Simulation summary

Within DFT (r2SCAN), the (131) surface of TiNb2C3 (space group C2/c) is found to have an E_vac − EF of 3.62 eV. a monoclinic Ti5O2(510) slab (space group C2/c, No. 15) was studied in DFT (r2SCAN), where its E_vac − EF equals 3.90 eV. Within DFT (r2SCAN), a rhombohedral V3Ru4Si(11-26) slab (space group R-3m, No. 166) is found to have an E_vac − EF of 4.08 eV. Within DFT (r2SCAN), the (001) surface of Pd9Si2 (space group Pnma) is found to have an E_vac − EF of 4.63 eV. Within DFT (r2SCAN), a tetragonal Cr3GaN(110) slab (space group P-4m2, No. 115) is found to have an E_vac − EF of 4.17 eV. a B2 TiCo(111) slab (space group Pm-3m, No. 221) was studied in DFT (r2SCAN), where its E_vac − EF equals 3.62 eV. Within DFT (r2SCAN), an orthorhombic Y2Co2Al(112) slab (space group Immm, No. 71) is found to have an E_vac − EF of 3.53 eV. Within DFT (r2SCAN), the (02-21) surface of PdAu (space group R-3m) is found to have an E_vac − EF of 5.21 eV. a monoclinic V5Te4(40-3) slab (space group C2/m, No. 12) was studied in DFT (r2SCAN), where its E_vac − EF equals 4.07 eV. a monoclinic Ni2GaAs(010) slab (space group P21/c, No. 14) (spin-unpolarized) was studied in DFT (r2SCAN), where its E_vac − EF equals 4.71 eV. a CuAl2-type Ta2Ni(332) slab (spin-unpolarized) was studied in DFT (r2SCAN), where its E_vac − EF equals 4.32 eV. The (012) surface of Ni3PtSi4 (space group P21/m) (no spin) was studied in DFT (r2SCAN), where its E_vac − EF equals 4.85 eV. Within DFT (r2SCAN), the (314) surface of Mn3Co4Al (space group I4/mmm) is found to have an E_vac − EF of 4.26 eV. a hexagonal Mn5Si3(11-22) slab (space group P63/mcm, No. 193) was studied in DFT (r2SCAN), where its E_vac − EF equals 4.27 eV. a tetragonal Ir3Si(112) slab (space group I4/mcm, No. 140) was studied in DFT (r2SCAN), where its E_vac − EF equals 5.10 eV. a rhombohedral Ti3Nb3Sn2(0001) slab (space group R32, No. 155) was studied in DFT (r2SCAN), where its E_vac − EF equals 3.88 eV.